First-principles data

vdW-DF run on ordered In₀.₅Ga₀.₂₅Al₀.₂₅Sb₀.₅As₀.₂₅P₀.₂₅ in Cm finished: energy of mixing from In2GaAlAs3P and In2GaAlSb3P in the Cm structure = 1.381 meV/atom